Calculated properties

## Ga2BP3 (space group P3m1), neutral P vacancy (V(P)) (next to 3 B and 1 Ga), 24-atom supercell, elemental reference states
HSE06 results
remark: doubtful: it includes the strain energy of another functional's geometry
defect formation energy: 2.46 eV

## NiCu15 (space group P-6m2), neutral Cu vacancy (site 2 of 5), 48-atom cell, Cu-rich
r2SCAN results
defect formation energy: 1.16 eV

## In4GaAl2As7 (space group P1), neutral As vacancy (V(As)) (site 3 of 7), 28-atom supercell, elemental reference states
HSE06 results
remark: doubtful: it includes the strain energy of another functional's geometry
defect formation energy: 3.88 eV

## Ba2Pt3 (space group C2/c), neutral Pt vacancy (site 2 of 2), 30-atom cell, Ba-rich
HSE06 results
remark: doubtful: it includes the strain energy of another functional's geometry
defect formation energy: 0.51 eV